DFT results

According to DFT (PBE), Cl2NTa2 [P-3m1] has a net magnetic moment of 0.00 μB per atom.
At the hybrid DFT (HSE06) level, NaO3 [Imm2] shows a net magnetic moment of 0.00 μB per atom.
According to HSEsol, Cl6Fr2KSb [Fm-3m] has a net magnetic moment of 0.00 μB per atom.
According to DFT (PBE), TiCuSi [P4/nmm] has a net magnetic moment of 0.00 μB per atom.